optB88-vdW//rev-vdW-DF2 gives cyclo[CCHCHCHCHCH]* + O* → cyclo[CCCHCHCHCH]* + OH* on Ru(10$\bar{1}$5) (remark: not checked against measurements) a reaction energy (each species adsorbed separately) of 0.45 eV.
RPBE//rev-vdW-DF2 predicts that cyclo[C(CC)CHCHCHCHCH]* + O* → cyclo[C(CC)CCHCHCHCH]* + OH* on Mo(111) (remark: not checked against measurements) has a reaction energy (each species adsorbed separately) of 0.13 eV.